Computed values

formula & space group & functional & result \\
\hline
TiTaB$_{2}$ (titanium tantalum boride) & Pmc2$_{1}$, orthorhombic & DFT-PBEsol & formation energy per atom -0.91 eV atom⁻¹ \\
HgZn3 & Pm-3m & DFT-r2SCAN & formation energy per atom 0.14 eV atom⁻¹ \\
Si$_{2}$OS$_{3}$ & P-4n2, tetragonal & r²SCAN+rVV10 & formation energy per atom -1.29 eV atom⁻¹ \\
intermetallic Sr$_{2}$PtAu & Fm-3m, cubic & r²SCAN+rVV10 & magnetic moment per atom 0.00 μ_B/atom \\